Calculated properties

formula, space group, system, functional, remark, result
S1 Se4 Te1 W3, Cm, -, rev-vdW-DF2, -, formation energy -0.52 eV/atom
Au2 Pt1 Y1, I4/mmm, -, SevenNet-0 (machine-learned potential), -, elastic constant C11 127.5 GPa; elastic constant C12 131.5 GPa; elastic constant C13 111.0 GPa; elastic constant C33 148.0 GPa; elastic constant C44 16.97 GPa
molybdenum triboride, R-3m, "P_B, substituted fraction x = 1/24", r²SCAN, -, substitution energy 1.94 eV
As2 Au3 Cs1 Rb2, R-3m, "Cs_Rb^0, 32-atom cell, μ_i = μ_i(pure element)", GGA-PBEsol, -, formation energy -0.02 eV
Co5 Ga1 Mn4, P4/mmm, "Sn_Ga, substituted fraction x = 1/4", GGA-PBEsol, -, lattice constant a 2.834 Å; lattice constant c 14.10 Å; mean distance from the doped site to its 8 nearest neighbours 2.552 Å; change in volume per atom 1.518 %
Ti2GaN, -, "(11-20) film, about 9 Å thick (on the ordered crystal's own axes), with Hf for the outermost Ti", HSEsol, doubtful: this k-mesh is coarse for a metal, work function 3.37 eV
N2 S1 Se1 Sr5, Cm, -, SG4, -, electron effective mass 0.25 m_e
ordered GeS0.25Se0.75, P21/m, "atomically thin sheet, 2 monolayers", GW (G₀W₀@r2SCAN), -, calculated smallest direct gap 1.958 eV
Ir1 Ru7 Si8, Fmmm, "V_Ru^0 (site 2 of 3), 32-atom cell, μ_i = μ_i(pure element)", r²SCAN, -, formation energy 1.56 eV
C4 Ta2 W1 Zr1, -, "(11-20)-oriented slab, approximately 8 Å thick, with Hf on the outermost Ta sites", r²SCAN, -, density of states within about 0.2 eV of the Fermi level 0.349 states/eV per atom
Ga1 Ge1 La1 Rh2, I4mm, "Cu_Ga, substituted fraction x = 1/5", HSE, -, substitution energy 1.60 eV
Co1 Ni6 Pt5, Immm, "(001) face, slab thickness = 16.8 Å", r²SCAN, -, surface energy 2.16 J/m2